First-principles data

With r2SCAN+U+rVV10, we obtain for the In$_{2}$Cr$_{3}$F$_{8}$ (121) surface (#2) (outermost layer 4 F, subsurface InCr) a moment within spheres of topmost atoms (Cr) of 2.97 μB.